{"compound": "orthorhombic AlO(NO3)", "space_group": "#62", "method": "DFT-r2SCAN", "density [g/cm³]": 2.28, "energy above competing phases [meV/atom]": 41, "cohesive energy [eV/atom]": 4.72}
{"compound": "orthorhombic IrWO5", "space_group": "#47", "method": "r2SCAN+rVV10", "density [g/cm³]": 8.92, "energy above competing phases [meV/atom]": 288, "cohesive energy [eV/atom]": 5.79, "states at Fermi level [per eV per atom]": 0.33}
{"compound": "monoclinic Sr2BiFeO6", "space_group": "#12", "method": "r2SCAN+U", "density [g/cm³]": 6.72, "energy above competing phases [meV/atom]": -13}
{"compound": "HfFeCu2", "space_group": "P1", "method": "DFT-r2SCAN", "density [g/cm³]": 10.90, "energy above competing phases [meV/atom]": 19, "cohesive energy [eV/atom]": 4.88, "states at Fermi level [per eV per atom]": 0.52}